Calculated properties

| Compound | Space group | Theory | Result |
|---|---|---|---|
| Ir1 La1 O6 Po1 | #149 | Hartree-Fock | mean atomic volume 14.6 Å^3/atom |
| Ba4 Br3 I2 P1 | #8 | r2SCAN+D3(BJ)-ATM+SOC | calculated bandgap energy 1.95 eV |
| Cu1 Hf1 Rh2 | #123 | rev-vdW-DF2 | mean atomic volume 14.8 Å^3/atom |
| Al1 Bi1 O2 S1 | #99 | HSE06 hybrid DFT | lowest optical phonon frequency at Γ (imaginary shown as negative) 123.8 1/cm |